Relaxed structures from a DFT study of interstitial V at the perfect screw dislocation in Si (Fd-3m)

They can include metastable forms and reference structures, such as a clean host or a free molecule. Learned potentials proposed many of the starting structures, and made any amorphous part.

The defect in the dipole's cell (Si576V, charge -1, net moment 4 μB), relaxed in r2SCAN:
577
Lattice="20.3435 -18.8596 1.9249 19.8426 18.8596 -1.9245 0 0 15.3992" pbc="T T T"
Si 28.891 9.821 -0.945
Si 13.284 8.969 -0.705
Si 26.656 9.08 -0.727
Si 13.279 6.613 -0.634
Si 15.507 9.768 -0.565
Si 24.414 13.01 -0.575
Si 17.766 5.872 -0.465
Si 24.438 5.929 -0.527
Si 19.984 6.681 -0.452
Si 19.976 9.038 -0.497
Si 22.197 9.844 -0.536
Si 15.507 12.125 -0.54
Si 22.191 12.203 -0.487
Si 17.724 12.931 -0.454
Si 17.794 3.519 -0.322
Si 17.705 15.287 -0.323
Si 19.915 16.103 -0.296
Si 15.738 0.364 -0.028
Si 39.058 0.386 0.005
Si 19.845 18.455 -0.046
Si 13.572 -0.452 0.05
Si 5.591 0.442 0.082
Si 28.772 0.551 0.311
Si 24.646 -3.506 0.39
Si 13.506 -2.81 0.361
Si 5.481 2.786 0.36
Si 34.523 3.475 0.402
Si 26.868 -2.701 0.532
Si 32.306 2.654 0.533
Si 11.32 -3.699 0.647
Si 7.714 3.508 0.608
Si 11.307 -6.017 0.724
Si 7.709 5.883 0.702
Si 29.149 -6.676 0.83
Si 30.014 6.681 0.867
Si 30.021 9.037 0.934
Si 9.055 -6.681 1.049
Si 9.924 6.65 1.047
Si 9.926 9.013 0.964
Si 31.375 -5.932 1.167
Si 31.376 -3.572 1.248
Si 27.763 6.008 1.178
Si 12.164 9.75 1.183
Si 25.546 9.855 1.243
Si 12.203 2.68 1.349
Si 27.754 3.687 1.25
Si 14.409 5.846 1.339
Si 25.545 12.218 1.302
Si 6.763 -2.663 1.379
Si 16.634 6.641 1.433
Si 23.325 6.708 1.409
Si 16.629 8.996 1.378
Si 23.319 9.066 1.373
Si 18.849 9.804 1.426
Si 14.39 12.895 1.376
Si 4.545 -3.486 1.499
Si 33.596 -2.812 1.512
Si 25.57 2.795 1.534
Si 14.425 3.487 1.49
Si 21.106 5.903 1.483
Si 18.841 12.159 1.466
Si 21.058 12.967 1.46
Si 10.284 -0.547 1.605
Si 18.918 2.735 1.639
Si 21.13 3.547 1.618
Si 21.03 15.321 1.601
Si 33.517 -0.467 1.822
Si 23.339 -0.381 1.922
Si 2.192 0.416 1.907
Si 12.405 0.356 1.884
Si 18.991 0.385 1.91
Si 25.505 0.436 1.854
Si 35.726 0.356 1.914
Si 16.784 -0.43 1.958
Si 6.671 -0.339 2.03
Si 19.154 -16.122 2.185
Si 21.364 -15.306 2.205
Si 21.282 -3.54 2.206
Si 16.835 -2.783 2.187
Si 21.345 -12.951 2.336
Si 19.091 -6.7 2.339
Si 21.309 -5.894 2.347
Si 14.622 -3.587 2.292
Si 23.493 -2.724 2.251
Si 35.656 2.7 2.274
Si 4.355 3.575 2.287
Si 16.881 -12.218 2.38
Si 23.564 -12.148 2.408
Si 16.876 -9.86 2.429
Si 23.565 -9.791 2.439
Si 19.097 -9.056 2.383
Si 14.633 -5.942 2.423
Si 14.657 -13.022 2.476
Si 25.792 -6.63 2.507
Si 10.155 -2.77 2.514
Si 12.414 -9.086 2.632
Si 25.785 -8.985 2.573
Si 12.418 -6.738 2.636
Si 28.042 -3.498 2.567
Si 31.161 3.482 2.577
Si 28.028 -5.865 2.691
Si 8.81 2.868 2.655
Si 31.154 5.848 2.712
Si 28.795 0.568 2.798
Si 8.706 0.562 2.932
Si 28.894 9.833 2.911
Si 7.935 -5.863 3.039
Si 11.058 5.849 3.04
Si 32.517 -6.763 3.095
Si 28.912 2.871 3.09
Si 26.663 9.078 3.147
Si 7.946 -3.495 3.157
Si 30.264 -2.798 3.167
Si 11.059 3.483 3.183
Si 13.284 6.63 3.226
Si 26.663 6.722 3.161
Si 13.281 8.99 3.158
Si 24.442 5.932 3.332
Si 15.51 9.767 3.287
Si 22.193 9.838 3.312
Si 15.508 12.119 3.312
Si 24.41 13 3.265
Si 34.725 -3.613 3.423
Si 17.758 5.867 3.384
Si 19.978 6.676 3.396
Si 19.972 9.032 3.351
Si 22.188 12.195 3.36
Si 17.721 12.934 3.4
Si 36.93 -2.792 3.543
Si 3.396 -2.718 3.482
Si 15.565 2.699 3.474
Si 17.782 3.511 3.525
Si 24.461 3.576 3.46
Si 17.697 15.291 3.533
Si 22.251 2.767 3.564
Si 19.907 16.105 3.56
Si 26.776 -0.335 3.727
Si 3.235 -0.378 3.824
Si 36.882 -0.438 3.791
Si 32.517 0.348 3.847
Si 15.607 0.357 3.831
Si 22.304 0.417 3.84
Si 39.084 0.382 3.841
Si 19.826 18.454 3.838
Si 13.381 -0.458 3.932
Si 20.112 -0.402 3.863
Si 5.401 0.438 3.902
Si 30.4 -0.582 4.027
Si 22.489 -16.094 4.105
Si 18.028 -15.346 4.145
Si 17.956 -3.568 4.126
Si 20.168 -2.754 4.104
Si 24.644 -3.486 4.235
Si 13.492 -2.802 4.21
Si 5.467 2.796 4.213
Si 18.005 -12.989 4.284
Si 24.684 -12.931 4.336
Si 20.225 -12.18 4.271
Si 20.221 -9.822 4.31
Si 22.444 -9.017 4.349
Si 15.758 -6.725 4.336
Si 22.442 -6.658 4.296
Si 17.976 -5.923 4.258
Si 26.864 -2.665 4.349
Si 34.518 3.483 4.261
Si 13.54 -12.24 4.447
Si 15.758 -9.082 4.37
Si 24.665 -5.85 4.389
Si 32.302 2.669 4.411
Si 26.908 -12.151 4.505
Si 13.539 -9.886 4.509
Si 26.91 -9.796 4.515
Si 11.259 -3.523 4.461
Si 7.653 3.685 4.495
Si 11.266 -5.897 4.559
Si 7.668 6.004 4.567
Si 29.148 -6.687 4.68
Si 30.025 6.652 4.705
Si 29.14 -9.045 4.758
Si 9.929 9.026 4.815
Si 30.022 9.015 4.774
Si 9.051 -6.664 4.907
Si 9.92 6.668 4.892
Si 31.401 -6.028 4.998
Si 27.805 5.894 5.038
Si 31.414 -3.71 5.055
Si 27.818 3.522 5.128
Si 12.159 9.774 5.056
Si 25.533 9.873 5.091
Si 6.773 -2.694 5.2
Si 12.213 2.649 5.227
Si 14.409 5.831 5.191
Si 16.63 8.995 5.231
Si 23.314 9.066 5.224
Si 25.532 12.227 5.155
Si 14.392 12.886 5.231
Si 4.551 -3.502 5.338
Si 14.433 3.469 5.346
Si 21.099 5.906 5.331
Si 16.633 6.637 5.286
Si 23.317 6.709 5.259
Si 18.852 9.802 5.276
Si 18.847 12.159 5.315
Si 21.066 12.97 5.309
Si 33.607 -2.852 5.351
Si 25.59 2.787 5.387
Si 21.041 15.327 5.447
Si 8.688 0.533 5.454
Si 18.91 2.736 5.484
Si 21.122 3.551 5.463
Si 33.668 -0.507 5.676
Si 6.568 -0.371 5.735
Si 18.973 0.384 5.732
Si 25.716 0.446 5.687
Si 16.782 -0.434 5.758
Si 23.484 -0.369 5.77
Si 2.19 0.413 5.811
Si 35.819 0.351 5.768
Si 12.301 0.324 5.878
Si 19.158 -16.127 6.034
Si 16.828 -2.784 6.026
Si 21.37 -15.316 6.053
Si 14.617 -3.593 6.136
Si 21.297 -3.528 6.06
Si 23.515 -2.713 6.109
Si 35.66 2.691 6.121
Si 4.352 3.575 6.143
Si 21.35 -12.959 6.185
Si 16.881 -12.214 6.233
Si 19.1 -9.05 6.235
Si 19.097 -6.693 6.192
Si 21.317 -5.885 6.199
Si 14.659 -13.017 6.336
Si 23.57 -12.154 6.259
Si 16.878 -9.855 6.281
Si 23.566 -9.798 6.288
Si 14.633 -5.948 6.264
Si 25.793 -9.014 6.417
Si 12.409 -6.729 6.437
Si 25.79 -6.651 6.351
Si 28.012 -3.495 6.384
Si 8.819 2.756 6.362
Si 31.143 3.481 6.449
Si 12.408 -9.086 6.452
Si 28.014 -5.862 6.532
Si 10.164 -2.881 6.507
Si 30.353 -0.556 6.525
Si 31.141 5.852 6.576
Si 10.266 -0.575 6.783
Si 28.892 9.817 6.751
Si 7.918 -5.859 6.897
Si 30.259 -2.86 6.882
Si 11.041 5.847 6.883
Si 32.504 -6.731 6.985
Si 7.916 -3.495 7.035
Si 11.028 3.479 7.004
Si 26.655 6.725 6.965
Si 13.284 8.969 7.001
Si 26.658 9.074 6.97
Si 28.94 2.76 7.057
Si 13.279 6.612 7.07
Si 15.507 9.767 7.141
Si 24.414 13.01 7.125
Si 17.766 5.874 7.236
Si 24.441 5.926 7.172
Si 19.984 6.681 7.249
Si 19.976 9.037 7.204
Si 22.197 9.844 7.164
Si 15.508 12.122 7.168
Si 22.191 12.202 7.213
Si 17.725 12.929 7.248
Si 34.725 -3.63 7.271
Si 3.415 -2.72 7.324
Si 15.582 2.705 7.332
Si 24.456 3.571 7.303
Si 36.921 -2.793 7.403
Si 22.244 2.766 7.403
Si 17.794 3.52 7.379
Si 17.705 15.284 7.379
Si 19.914 16.103 7.405
Si 32.381 0.335 7.496
Si 22.296 0.413 7.638
Si 13.571 -0.452 7.749
Si 3.369 -0.376 7.683
Si 20.088 -0.403 7.686
Si 26.728 -0.358 7.734
Si 36.85 -0.444 7.688
Si 15.736 0.363 7.671
Si 39.044 0.381 7.716
Si 19.843 18.454 7.657
Si 5.593 0.443 7.783
Si 20.16 -2.754 7.948
Si 28.869 0.545 7.932
Si 22.482 -16.092 7.967
Si 18.029 -15.345 7.993
Si 17.947 -3.564 7.972
Si 18.007 -12.99 8.132
Si 20.226 -12.181 8.117
Si 22.443 -6.661 8.146
Si 17.968 -5.92 8.106
Si 24.657 -3.498 8.089
Si 13.505 -2.811 8.061
Si 5.482 2.787 8.06
Si 34.503 3.468 8.103
Si 24.687 -12.929 8.196
Si 20.223 -9.825 8.158
Si 15.753 -9.08 8.221
Si 22.445 -9.018 8.197
Si 15.749 -6.723 8.186
Si 24.667 -5.858 8.236
Si 26.881 -2.69 8.228
Si 13.526 -12.226 8.299
Si 11.32 -3.7 8.346
Si 32.284 2.632 8.252
Si 7.715 3.51 8.308
Si 26.903 -12.128 8.403
Si 13.525 -9.862 8.356
Si 26.91 -9.776 8.392
Si 11.307 -6.019 8.422
Si 7.71 5.886 8.401
Si 29.146 -6.663 8.527
Si 29.145 -9.029 8.61
Si 30.015 6.675 8.561
Si 30.021 9.032 8.63
Si 9.055 -6.684 8.746
Si 9.925 6.656 8.745
Si 9.926 9.021 8.662
Si 31.36 -5.891 8.856
Si 31.35 -3.503 8.938
Si 27.763 3.67 8.937
Si 27.766 5.995 8.874
Si 12.16 9.771 8.879
Si 25.547 9.851 8.941
Si 12.204 2.679 9.049
Si 14.41 5.844 9.04
Si 25.547 12.215 9.001
Si 6.764 -2.662 9.079
Si 16.634 6.642 9.136
Si 23.326 6.707 9.107
Si 16.629 8.998 9.083
Si 23.32 9.064 9.072
Si 18.849 9.804 9.127
Si 14.383 12.908 9.079
Si 4.546 -3.487 9.199
Si 33.603 -2.842 9.186
Si 25.574 2.792 9.233
Si 14.426 3.486 9.19
Si 21.107 5.902 9.181
Si 18.842 12.159 9.168
Si 21.059 12.967 9.16
Si 10.285 -0.548 9.304
Si 18.919 2.734 9.337
Si 21.13 3.546 9.315
Si 21.031 15.321 9.3
Si 33.471 -0.513 9.499
V 30.849 -0.374 9.502
Si 23.354 -0.381 9.616
Si 2.191 0.416 9.608
Si 12.405 0.355 9.583
Si 18.992 0.384 9.603
Si 25.524 0.434 9.555
Si 35.671 0.372 9.616
Si 16.784 -0.431 9.654
Si 6.674 -0.338 9.73
Si 19.146 -16.126 9.889
Si 21.36 -15.308 9.907
Si 21.285 -3.54 9.905
Si 16.835 -2.784 9.885
Si 23.497 -2.725 9.95
Si 21.344 -12.952 10.036
Si 19.091 -6.701 10.038
Si 21.31 -5.894 10.046
Si 14.622 -3.588 9.991
Si 35.633 2.714 9.982
Si 4.356 3.577 9.986
Si 16.874 -12.223 10.081
Si 23.563 -12.147 10.108
Si 16.873 -9.864 10.128
Si 23.567 -9.788 10.138
Si 19.096 -9.058 10.083
Si 14.633 -5.943 10.122
Si 14.648 -13.026 10.178
Si 25.798 -6.62 10.207
Si 10.155 -2.771 10.213
Si 12.413 -9.088 10.329
Si 25.788 -8.978 10.272
Si 12.417 -6.74 10.334
Si 28.051 -3.472 10.262
Si 31.146 3.493 10.285
Si 28.035 -5.846 10.392
Si 8.811 2.869 10.355
Si 31.144 5.856 10.417
Si 8.708 0.563 10.632
Si 28.894 9.832 10.608
Si 7.936 -5.865 10.737
Si 28.761 0.565 10.697
Si 11.058 5.852 10.738
Si 32.506 -6.734 10.786
Si 28.896 2.876 10.802
Si 26.664 9.073 10.844
Si 7.947 -3.497 10.855
Si 30.237 -2.671 10.877
Si 11.06 3.485 10.882
Si 13.284 6.636 10.922
Si 26.664 6.716 10.857
Si 13.279 8.998 10.851
Si 24.441 5.931 11.03
Si 15.507 9.778 10.99
Si 22.195 9.837 11.011
Si 15.501 12.134 11.016
Si 24.411 13 10.964
Si 34.718 -3.598 11.126
Si 17.759 5.866 11.083
Si 19.979 6.675 11.095
Si 19.974 9.031 11.051
Si 22.19 12.195 11.059
Si 17.72 12.939 11.098
Si 36.926 -2.787 11.24
Si 3.397 -2.718 11.181
Si 15.566 2.698 11.173
Si 17.783 3.51 11.223
Si 24.459 3.576 11.155
Si 17.697 15.296 11.229
Si 22.249 2.766 11.261
Si 19.907 16.107 11.258
Si 3.239 -0.378 11.521
Si 26.735 -0.361 11.462
Si 36.857 -0.434 11.483
Si 15.608 0.356 11.529
Si 22.299 0.416 11.528
Si 39.068 0.384 11.533
Si 19.826 18.457 11.526
Si 13.382 -0.459 11.631
Si 20.108 -0.403 11.556
Si 5.404 0.439 11.6
Si 32.43 0.415 11.575
Si 22.489 -16.094 11.804
Si 18.016 -15.349 11.847
Si 17.955 -3.569 11.825
Si 20.167 -2.755 11.801
Si 24.64 -3.494 11.937
Si 13.492 -2.803 11.909
Si 5.469 2.797 11.911
Si 18 -12.991 11.984
Si 24.686 -12.929 12.035
Si 20.221 -12.183 11.97
Si 20.219 -9.825 12.009
Si 22.442 -9.02 12.049
Si 15.757 -6.726 12.034
Si 22.439 -6.661 11.996
Si 17.975 -5.924 11.957
Si 34.505 3.502 11.97
Si 13.532 -12.237 12.147
Si 15.756 -9.083 12.069
Si 24.661 -5.855 12.09
Si 26.863 -2.686 12.061
Si 30.303 -0.5 12.068
Si 32.277 2.72 12.138
Si 26.91 -12.146 12.204
Si 13.536 -9.885 12.209
Si 26.914 -9.79 12.214
Si 11.259 -3.524 12.16
Si 7.655 3.686 12.194
Si 11.266 -5.899 12.258
Si 7.669 6.006 12.266
Si 29.152 -6.674 12.379
Si 30.016 6.662 12.407
Si 29.143 -9.035 12.457
Si 9.93 9.03 12.512
Si 30.017 9.023 12.476
Si 9.051 -6.665 12.605
Si 9.922 6.671 12.59
Si 31.397 -5.982 12.688
Si 31.413 -3.649 12.741
Si 27.798 5.899 12.745
Si 12.16 9.783 12.747
Si 27.8 3.529 12.839
Si 25.533 9.873 12.789
Si 6.773 -2.694 12.899
Si 12.214 2.65 12.926
Si 14.409 5.832 12.887
Si 16.629 8.995 12.928
Si 23.315 9.066 12.923
Si 25.533 12.226 12.854
Si 14.384 12.917 12.933
Si 4.552 -3.503 13.037
Si 14.434 3.47 13.044
Si 21.099 5.905 13.03
Si 16.634 6.637 12.984
Si 23.317 6.709 12.957
Si 18.851 9.804 12.974
Si 18.846 12.162 13.012
Si 21.066 12.971 13.007
Si 33.604 -2.801 13.051
Si 25.576 2.787 13.087
Si 21.041 15.328 13.145
Si 8.689 0.533 13.153
Si 18.91 2.734 13.182
Si 21.122 3.55 13.162
Si 6.569 -0.371 13.434
Si 33.636 -0.445 13.37
Si 18.973 0.383 13.428
Si 25.664 0.442 13.389
Si 16.782 -0.434 13.457
Si 23.448 -0.374 13.47
Si 2.191 0.414 13.504
Si 35.809 0.365 13.462
Si 12.302 0.324 13.577
Si 19.156 -16.126 13.731
Si 16.828 -2.785 13.725
Si 21.37 -15.316 13.75
Si 14.617 -3.593 13.835
Si 21.292 -3.531 13.76
Si 23.508 -2.718 13.808
Si 35.667 2.705 13.816
Si 4.353 3.574 13.841
Si 21.35 -12.959 13.883
Si 16.879 -12.209 13.933
Si 19.099 -9.05 13.935
Si 19.095 -6.694 13.891
Si 21.314 -5.887 13.898
Si 14.656 -13.005 14.037
Si 23.569 -12.155 13.958
Si 16.878 -9.852 13.981
Si 23.565 -9.799 13.987
Si 14.632 -5.947 13.963
Si 25.793 -9.016 14.117
Si 12.408 -6.728 14.137
Si 25.789 -6.654 14.052
Si 28.013 -3.506 14.099
Si 8.819 2.756 14.061
Si 12.406 -9.085 14.152
Si 28.015 -5.871 14.238
Si 10.165 -2.881 14.207
Si 31.117 3.505 14.166
Si 31.131 5.868 14.279
Si 10.267 -0.575 14.482
Si 30.401 -0.596 14.512
Si 7.919 -5.86 14.596
Si 30.267 -2.909 14.627
Si 11.041 5.847 14.58
Si 32.504 -6.72 14.671
Si 7.916 -3.495 14.734
Si 11.028 3.479 14.703
Si 26.65 6.733 14.668
Si 28.911 2.764 14.776
Si 34.715 -3.587 14.979
Si 3.415 -2.72 15.022
Si 15.582 2.706 15.031
Si 24.451 3.574 15.005
Si 36.925 -2.784 15.1
Si 22.239 2.767 15.105
Si 32.435 0.329 15.3
Si 22.281 0.414 15.343
Si 3.367 -0.376 15.379
Si 20.078 -0.404 15.388
Si 26.664 -0.375 15.417
Si 36.869 -0.435 15.371
Si 20.157 -2.754 15.648
Si 22.484 -16.092 15.664
Si 18.035 -15.339 15.69
Si 17.945 -3.564 15.672
Si 18.01 -12.984 15.83
Si 20.229 -12.18 15.816
Si 22.439 -6.664 15.846
Si 17.967 -5.92 15.806
Si 24.687 -12.93 15.894
Si 20.223 -9.824 15.857
Si 15.752 -9.079 15.921
Si 22.444 -9.02 15.897
Si 15.748 -6.723 15.886
Si 24.662 -5.865 15.936
Si 13.523 -12.222 16.002
Si 26.903 -12.131 16.102
Si 13.523 -9.86 16.058
Si 26.909 -9.781 16.092
Si 29.145 -9.038 16.311
